Calculated properties

monoclinic Cd2 Mg1 S3 Te1 Zn1 (Pm) / AM05 (remark: doubtful: it includes the strain energy of another functional's geometry) / ΔH_mix relative to Cd2Zn2S3Te (Pm) and Cd2Mg2S3Te (Pm) -22.45 meV per atom